formula, symmetry, system, functional, remark, result, experiment
cubic perovskite potassium trifluoromanganate, "Pm-3m, no. 221", -, DFT-PBE, doubtful: it includes the strain energy of another functional's geometry, E_f -2.86 eV per atom, -
orthorhombic Ti2CdSi, "Pmmm, no. 47", -, DFT-PBEsol, -, a-axis lattice constant 2.859 Å; length of lattice vector b 3.817 Å; lattice parameter c 5.854 Å; ρ_calc 6.141 g/cm³; nearest-neighbor distance averaged over all atoms 2.719 Å, -
tetragonal ordered Sn0.125Ge0.125Si0.75, "P-42m, no. 111", at 6 GPa, DFT-PBEsol, -, a-axis lattice constant 5.477 Å; lattice parameter c 5.481 Å; ρ_calc 3.635 g/cm³; nearest-neighbor distance averaged over all atoms 2.350 Å; shortest Si nearest-neighbour distance 2.326 Å; d_max from Si to its first coordination shell 2.481 Å, -
Cs4Mn3ZnF12, R-3m, -, DFT-r2SCAN, -, net spin moment 0.25 μ_B/atom, -
orthorhombic TiMoH, "Amm2, no. 38", "-2.4% biaxial strain in the (001) plane, other dimensions held", DFT-PBEsol, -, nearest-neighbor distance averaged over all atoms 1.882 Å; shortest H nearest-neighbour distance 1.767 Å; d_max from H to its first coordination shell 1.805 Å, -
monoclinic tungstia, "P21/c, no. 14", +1.8% shear strain between [100] and [010], DFT-PBE, doubtful: the cell may not be fully relaxed, calculated band-gap energy 1.28 eV, "unstrained WO3 (monoclinic, P21/c): band gap = 2.8 eV"
orthorhombic Ti2TaWAl8, "Imm2, no. 44", -, PET-OMat-S (machine-learned potential), without LO-TO splitting, highest Γ-point phonon frequency 349 cm⁻¹, -
monoclinic CdCoCl4, "C2/m, no. 12", "+2.4% biaxial strain in the (100) plane, other dimensions held", rev-vdW-DF2, -, nearest-neighbor distance averaged over all atoms 2.497 Å; shortest Co nearest-neighbour distance 2.456 Å; d_max from Co to its first coordination shell 2.481 Å, -
beta-K2Hg3Ge2S8, -, -, PBE0@PBE, -, "calculated direct gap Eg,dir 3.752 eV", -
MgCdZn2Se4, Pm, -, DFT-PBE, doubtful, hole effective mass mh* harmonically averaged over directions 0.275 m_0, -
tetragonal YMnGa, "P4/nmm, no. 129", -, DFT-PBEsol, -, aggregate shear-wave velocity VS 2.418 km/s; Debye temperature derived from elastic moduli 302.2 K, -
trigonal ScGdO3, "P3m1, no. 156", -, LDA (VWN), -, net spin moment 1.40 μ_B/atom, -